HISS run on interstitial hydrogen near the interface between GeO2 and Ge(110), 1.3 Å into the amorphous GeO2 from interface 2, bonded to 1 O at charge +1, bonded to 1 O at charge -1 (remark: one site in one model; a metastable level in HSE06; its rebonding leaves an atom further out short of a bond; the H stays a proton, with its electrons on the stack's own atoms; its depth differs with its charge; the same calculation in HSE06 missed its lab check) finished: thermodynamic transition level ε(0/-1) relative to the Ge valence band maximum = 0.84 eV
HISS + transition-state theory with a kT/h prefactor run on Si dangling bond back-bonded to two N and one O near the Si4O5N2/Si(001) interface, 1.9 Å into the amorphous Si4O5N2 from interface 1, total charge 0, reaction: Si• + H2S → Si-SH + H (remark: one path at one site in one model; not checked against measurements) finished: common logarithm of the forward rate coefficient in s⁻¹, with zero-point correction, at 125 °C = 6.8, common logarithm of the forward rate coefficient in s⁻¹, with zero-point correction, at 400 °C = 9.5
r2SCAN meta-GGA run on IrAl3 intermetallic [P63/mmc, No. 194], Na3As-type structure, in shear on (11-20) along [1-100], other stresses relaxed finished: strain perpendicular to the slip plane at a shear strain of 18.7% = 3.5 %, strain perpendicular to the slip plane at a shear strain of 19.2% = 3.7 %, strain perpendicular to the slip plane at a shear strain of 19.7% = 4.0 %, strain perpendicular to the slip plane at a shear strain of 20.1% = 5.4 %, strain perpendicular to the slip plane at a shear strain of 21% = 5.8 %
TASK run on oxygen vacancy near the HfSiO4/Si(001) interface, 2.7 Å into the amorphous HfSiO4 from interface 1, the upper (001) face of Si against HfSiO4, at a site bonded to 2 Hf + 1 Si (remark: one site in one model; a metastable level in HSE06; includes a wider rearrangement of the stack; not converged with the cell's size; a lower structure may be missing; the same calculation in HSE06 missed its lab check) finished: thermodynamic transition level ε(+2/+1) relative to the Si valence band maximum = 0.78 eV
PBE0-D3(BJ) on r2SCAN+rVV10 geometries run on amorphous SiO2 of ordinary density, built by bond switching, reaction Si-O + HCl → Si-Cl + H-O of one molecule with one Si-O bond, at one 1.62 Å bond picked as typical, with the attacked Si bonded to 4 O, and the leaving O to 2 Si at an angle of 156° to the bond (remark: barely checked against measurements; the glass is a bond-switching model; probably about 0.2 eV too low, to judge by coupled cluster on molecules; the attacked bond doesn't fully break) finished: reaction barrier measured from the free molecule and the empty glass = 1.71 eV, barrier to reaction from the molecule's energetically most favourable state beside the bond = 2.12 eV
r2SCAN meta-GGA run on monoclinic HfO2, C_O-Ca_Hf complex, charge +2, on the O site with 3 Hf at 2.04 to 2.14 Å finished: Bader partial charge q on one oxygen atom lying 1.6 Å from the defect center = -1.30 e, Bader partial charge q on one oxygen atom lying 2.0 Å from the defect center = -1.28 e, Bader partial charge q on one oxygen atom lying 2.3 Å from the defect center = -1.36 e, Bader partial charge q on one oxygen atom lying 2.4 Å from the defect center = -1.30 e, Bader partial charge q on one hafnium atom lying 2.7 Å from the defect center = 2.60 e, Bader partial charge q on one hafnium atom lying 2.9 Å from the defect center = 2.58 e
detailed balance with unit sticking on r2SCAN+rVV10//rev-vdW-DF2 run on atomic Cl adsorbed on Al/Cu-terminated η2-CuAl(001) (axes b < c < a) (remark: the same calculation in rev-vdW-DF2 missed its lab check on binding energies) finished: log10 k_des(200 °C) in s⁻¹ = -29.5, log10 k_des(300 °C) in s⁻¹ = -21.9, log10 k_des(400 °C) in s⁻¹ = -16.6
LDA on r2SCAN+rVV10 geometries run on freestanding (001)-oriented rutile GeO2 (P42/mnm) film 10 cation layers thick, 2×2 cell, with 8 H2O taken up on each face per 78 Å² cell (remark: the same calculation in r2SCAN+rVV10 missed its lab check) finished: surface energy (mean of both faces, relative to the crystal and free H2O at 0 K) = -1.08 J/m², reaction energy per H2O taken up by the bare film (negative if exothermic) = -2.170 eV